Computed values

compound  space group  functional  theoretical smallest direct gap [eV]
tetragonal CdZn₂S₃  I4̄m2  DSH  3.234